DFT results

Cu replacing Al at the coincidence heterointerface of NiAl(110) and the Ta-terminated (0001) face of WC-prototype TaN, most stable solute position, Γ = 1/1.51 atoms/nm², 13:20 interface supercell, twisted by 16.1°, TaN lattice strained 1.5% and -0.6% by DFT (r2SCAN) (remark: an idealized interface, with no sites tried inside the TaN) → minimum Cu-Al distance from the solute 2.43 Å, minimum Cu-Ni distance from the solute 2.44 Å, minimum Cu-Ta distance from the solute 2.57 Å, Bader charge of the copper solute -0.46 e, Hirshfeld magnetic moment of the Cu solute 0.00 μ_B, atomic volume of the Cu solute (Voronoi) 13.1 Å³